DFT results

According to time-dependent r2SCAN, Zr5Cu3Te12 (space group P-3m1, trigonal) has an energy of the dominant peak in the electron energy-loss spectrum from time-dependent DFT of 16.7 eV. According to time-dependent r2SCAN, PtB (space group P63/mmc, hexagonal) has an energy of the dominant peak in the electron energy-loss spectrum from time-dependent DFT of 28.7 eV.